{"formula": "Ag₄Au₄Pd (001)", "sg": "No. 139", "case": "6.0 Å thin film", "xc": "DFT (PBEsol)", "specific surface energy [J/m²]": 1.3}
{"formula": "2H-BaNiO₃ (112̄0)", "sg": "No. 194", "case": "8.4 Å thin film", "xc": "vdW-DF2", "remark": "doubtful: it includes the strain energy of another functional's geometry", "specific surface energy [J/m²]": 1.1}
{"formula": "Ag₄AuIn (100)", "sg": "No. 65", "case": "4.1 Å thin film", "xc": "DFT-LDA", "remark": "doubtful: it includes the strain energy of another functional's geometry", "specific surface energy [J/m²]": 1.2}
{"formula": "GeSc2Te4", "sg": "I-4m2", "case": "(100) surface, 8.7 Å film", "xc": "rSCAN", "remark": "doubtful: it includes the strain energy of another functional's geometry", "specific surface energy [J/m²]": 0.3}
{"formula": "AlS₂Sn (112̄0)", "sg": "No. 166", "case": "5.2 Å thin film", "xc": "DFT (PBEsol)", "specific surface energy [J/m²]": 0.7}
{"formula": "AuRbSe (100)", "sg": "No. 63", "case": "10.1 Å thin film", "xc": "DFT-LDA", "remark": "doubtful: it includes the strain energy of another functional's geometry", "specific surface energy [J/m²]": 0.3}
{"formula": "CuNbO₃ (010)", "sg": "No. 2", "case": "9.0 Å thin film", "xc": "HISS", "remark": "doubtful: it includes the strain energy of another functional's geometry", "specific surface energy [J/m²]": 0.6}
{"formula": "AgCu (001)", "sg": "No. 65", "case": "9.6 Å thin film", "xc": "DFT (PBEsol)", "specific surface energy [J/m²]": 1.5}
{"formula": "CsS₂SeTi (110)", "sg": "No. 2", "case": "3.4 Å thin film", "xc": "DFT-LDA", "remark": "doubtful: it includes the strain energy of another functional's geometry", "specific surface energy [J/m²]": 0.8}
{"formula": "NbSi₂Ta₂ (100)", "sg": "No. 127", "case": "10.0 Å thin film", "xc": "r2SCAN meta-GGA", "specific surface energy [J/m²]": 2.6}
{"formula": "BaPRu (100)", "sg": "No. 129", "case": "8.1 Å thin film", "xc": "DFT-LDA", "remark": "doubtful: it includes the strain energy of another functional's geometry", "specific surface energy [J/m²]": 1.1}
{"formula": "O₄SnSr₂ (110)", "sg": "No. 64", "case": "13.0 Å thin film", "xc": "rigid-ion Morse (force field)", "specific surface energy [J/m²]": 1.4}
{"formula": "Ca2BiF", "sg": "P21/c", "case": "(100) surface, 8.8 Å film", "xc": "r2SCAN meta-GGA", "specific surface energy [J/m²]": 0.5}
{"formula": "Hf₂N₄NbTi (100)", "sg": "No. 119", "case": "8.8 Å thin film", "xc": "HSE06 hybrid DFT", "remark": "doubtful: it includes the strain energy of another functional's geometry", "specific surface energy [J/m²]": 1.5}
{"formula": "Rh₃ScY₂ (010)", "sg": "No. 65", "case": "14.1 Å thin film", "xc": "DFT (PBEsol)", "specific surface energy [J/m²]": 1.3}
{"formula": "Ga₂SrZn (001)", "sg": "No. 63", "case": "10.1 Å thin film", "xc": "r2SCAN+SOC", "remark": "doubtful: it includes the strain energy of another functional's geometry", "specific surface energy [J/m²]": 0.9}
{"formula": "Mg₂S₄TeZn₃ (112̄0)", "sg": "No. 160", "case": "5.9 Å thin film", "xc": "N12", "remark": "doubtful: it includes the strain energy of another functional's geometry", "specific surface energy [J/m²]": 0.3}
{"formula": "AuInPd₄ (100)", "sg": "No. 12", "case": "4.2 Å thin film", "xc": "DFT (PBEsol)", "specific surface energy [J/m²]": 1.8}
{"formula": "AlMoN₃Zr (110)", "sg": "No. 107", "case": "6.5 Å thin film", "xc": "r2SCAN meta-GGA", "specific surface energy [J/m²]": 1.4}
{"formula": "Au₂HfPd (001)", "sg": "No. 59", "case": "15.0 Å thin film", "xc": "HISS", "remark": "doubtful: it includes the strain energy of another functional's geometry", "specific surface energy [J/m²]": 1.5}
{"formula": "CoMn₃ (0001)", "sg": "No. 194", "case": "3.9 Å thin film", "xc": "r2SCAN meta-GGA", "specific surface energy [J/m²]": 3.0}
{"formula": "CsH₂I (010)", "sg": "No. 59", "case": "11.1 Å thin film", "xc": "r2SCAN meta-GGA", "specific surface energy [J/m²]": 0.1}
{"formula": "Sn₂Ta (101)", "sg": "No. 140", "case": "8.6 Å thin film", "xc": "r2SCAN+SOC", "specific surface energy [J/m²]": 1.1}
{"formula": "CGaNb₂ (112̄0)", "sg": "No. 166", "case": "9.4 Å thin film", "xc": "HSE06 hybrid DFT", "remark": "doubtful: it includes the strain energy of another functional's geometry", "specific surface energy [J/m²]": 2.5}